## HfCp2(NH) adsorbed on Hf/N-terminated HfN(100)
rev-vdW-DF2 results
remark: an adsorbate's ring lies on the surface, and has nearly left its metal
C-H bond length within the adsorbate: 1.18 Å
longest C-C bond length within the adsorbate: 1.49 Å
Hf-N bond length within the adsorbate: 2.01 Å